At the r²SCAN with semicore states level, a Zn atom (bonded to 4 O at 1.92 to 2.06 Å) in amorphous gallium-zinc oxide (1:2 Ga:Zn) (quenched, defect-free, sample ID 2) (remark: such values missed their lab check; a learned potential made the glass; the sign means little, as η is near 1) shows a C_Q(⁶⁷Zn) of -23.3 MHz. At the HSE06 on r²SCAN geometries level, a Zn atom (bonded to 4 O; 3.77 Å from the defect) at interstitial H (charge -1; as H on metal; nearest metals In at 1.7 Å, In at 2.0 Å, Ga at 2.6 Å, Ga at 2.7 Å and Ga at 3.5 Å) in amorphous indium gallium zinc oxide with an atomic ratio of In:Ga:Zn = 3:2:1 (remark: such values missed their lab check; a learned potential made the glass; usually not the lowest form at this charge) shows a C_Q(⁶⁷Zn) of 23.9 MHz. According to DFT-r2SCAN, a Zn atom (bonded to 4 O; 3.46 Å from the defect) at an O vacancy holding one H (charge +1; as H on metal; the missing O was bonded to 2 In and 2 Zn; nearest metals Zn at 1.8 Å, In at 2.2 Å, In at 2.4 Å, Zn at 2.6 Å and Zn at 3.0 Å) in amorphous indium-zinc oxide (1:3 In:Zn) (remark: such values missed their lab check; a learned potential made the glass) has a C_Q(⁶⁷Zn) of 18.4 MHz and an EFG tensor asymmetry of 0.58. According to r²SCAN with semicore states, a Zn atom (bonded to 4 O at 1.96 to 2.05 Å) in low-density amorphous InGaZnO<sub>4</sub> (5.24 g/cm³) (quenched, defect-free, sample ID 8) (remark: such values missed their lab check; a learned potential made the glass; the sign means little, as η is near 1) has a C_Q(⁶⁷Zn) of -12.9 MHz. According to LAK on r²SCAN geometries, a Zn atom (bonded to 4 O; 3.61 Å from the defect) at an O vacancy holding one H (charge +1; as H on metal; the missing O was bonded to 4 In; nearest metals In at 1.9 Å, In at 2.3 Å, In at 2.3 Å, In at 2.4 Å and In at 3.8 Å) in amorphous indium gallium zinc oxide with an atomic ratio of In:Ga:Zn = 5:1:6 (remark: such values missed their lab check; a learned potential made the glass) has a C_Q(⁶⁷Zn) of -21.2 MHz. According to LAK on r²SCAN geometries, a Zn atom (bonded to 4 O; 2.99 Å from the defect) at interstitial H (charge -1; as H on metal; nearest metals Ga at 1.6 Å, Zn at 2.0 Å, In at 2.7 Å, Zn at 3.0 Å and Zn at 3.3 Å) in amorphous indium gallium zinc oxide with an atomic ratio of In:Ga:Zn = 4:2:3 (remark: such values missed their lab check; a learned potential made the glass; usually not the lowest form at this charge) has a C_Q(⁶⁷Zn) of -22.7 MHz. At the DFT-r2SCAN level, a Zn atom (bonded to 4 O at 1.91 to 2.07 Å) in amorphous indium gallium zinc oxide with an atomic ratio of In:Ga:Zn = 1:1:2 (quenched, defect-free, sample ID 2) (remark: such values missed their lab check; a learned potential made the glass) shows a C_Q(⁶⁷Zn) of 21.2 MHz and an EFG tensor asymmetry of 0.35. At the HSE06 on r²SCAN geometries level, a Zn atom (bonded to 3 O; to 4 O without the defect; 1.99 Å from the defect) at an O vacancy holding one H (charge -1; as H on metal; the missing O was bonded to 2 In and 1 Zn; nearest metals Ga at 1.1 Å, Zn at 1.8 Å, Zn at 2.0 Å, In at 3.3 Å and Zn at 3.4 Å) in amorphous indium gallium zinc oxide with an atomic ratio of In:Ga:Zn = 3:1:1 (remark: such values missed their lab check; a learned potential made the glass; it may ionize in a larger cell; metals trap two of the electrons, and in HSE06 such forms are almost never as stable as charge +1) shows a C_Q(⁶⁷Zn) of 36.8 MHz. At the HSE06 on r²SCAN geometries level, a Zn atom (bonded to 4 O; 3.90 Å from the defect) at an O vacancy (charge +2; the missing O was bonded to 4 Zn; nearest metals Zn at 2.4 Å, Zn at 2.5 Å, Zn at 2.5 Å, Zn at 2.7 Å and Zn at 3.6 Å) in amorphous Ga-Zn oxide (Ga:Zn = 1:5) (remark: such values missed their lab check; a learned potential made the glass; the sign means little, as η is near 1) shows a C_Q(⁶⁷Zn) of 38.6 MHz. At the DFT-r2SCAN level, a Zn atom (bonded to 4 O at 1.92 to 2.00 Å) in amorphous indium gallium zinc oxide with an atomic ratio of In:Ga:Zn = 5:1:3 (quenched, defect-free, sample ID 2) (remark: such values missed their lab check; a learned potential made the glass; the sign means little, as η is near 1) shows a C_Q(⁶⁷Zn) of 19.0 MHz and an EFG tensor asymmetry of 0.90. At the LAK on r²SCAN geometries level, a Zn atom (bonded to 3 O; 3.78 Å from the defect) at an O vacancy (charge +2; the missing O was bonded to 1 In, 1 Ga and 1 Zn; nearest metals In at 2.2 Å, Zn at 2.3 Å, Ga at 2.8 Å, Zn at 3.1 Å and Zn at 3.4 Å) in amorphous indium gallium zinc oxide with an atomic ratio of In:Ga:Zn = 1:1:4 (remark: such values missed their lab check; a learned potential made the glass) shows a C_Q(⁶⁷Zn) of 53.5 MHz. According to LAK on r²SCAN geometries, a Zn atom (bonded to 4 O; 2.46 Å from the defect) at interstitial H (charge -1; as a hydroxyl; nearest metals In at 2.3 Å, Zn at 2.4 Å, Zn at 2.5 Å, Zn at 2.5 Å and Zn at 2.6 Å) in amorphous indium-zinc oxide (1:5 In:Zn) (remark: such values missed their lab check; a learned potential made the glass; metals trap two of the electrons, and in HSE06 such forms are almost never as stable as charge +1) has a C_Q(⁶⁷Zn) of -21.3 MHz.